First-principles data

When Cr5W4 in P-3m1 is calculated with r2SCAN, the mean atomic volume is 13.4 A^3/atom. When TiRhCoZn in F-43m is calculated with SevenNet-0 (machine-learned potential), the isotropic shear modulus μ (Hill approximation) is 31.49 GPa, the Hill-averaged Young's modulus is 89.10 GPa, the C11 is 192.5 GPa, the C12 is 164.7 GPa, the C44 is 53.98 GPa and the Poisson's ratio (Voigt–Reuss–Hill average) is 0.415. When FeRh4Zn2Sn in P4/mmm is calculated with LDA, the formation enthalpy is -0.35 eV per atom. We ran LDA on PbSiP2 in P3m1 ((0001) in-plane biaxial strain of -1.5%) and found that its average DOS within approximately ±0.2 eV of the Fermi level is 0.101 states/eV per atom. We ran HSE06+BSE on CsNbN2 in Fd-3m and found that its median optical transition energy E_med is 3.868 eV. We ran HSEsol on Ba2PtCoSb2 in P-6m2 and found that its magnetic moment is 0.37 μ_B/atom. We ran AM05 on IrPd2NiSi4 in Pm (remark: doubtful: it includes the strain energy of another functional's geometry) and found that its formation enthalpy is -0.64 eV per atom. When KMnBiCl6 in P312 (AFM, alternating (0001) planes) is calculated with PBEsol, the mean atomic volume is 29.8 A^3/atom.